DFT results

r²SCAN predicts that the a-ZrO2/crystalline hafnium interface, with 4.5 interfacial O atoms per nm² (remark: a learned potential made the glass) has a vacuum work function of the electrode cleaved from the insulator of 4.047 eV and an unrelaxed work of separation of 3.750 J/m2.
r²SCAN predicts that the InGaAs2 (001)/Pt2Ga3 interface has an interface energy per unit area of 0.92 J/m2.